Calculated properties

Crystal, System, Method, Bader charge of Pb [e], Hirshfeld moment of Pb [μB], Net spin moment [μB], Shortest Pb-O distance [Å], Shortest Pb-C distance [Å]
Pb on free-standing graphene with an O_4 divacancy (O substituting rim carbons), where it lands, r2SCAN+rVV10, 1.22, 0.00, 0.0, 2.17, 2.32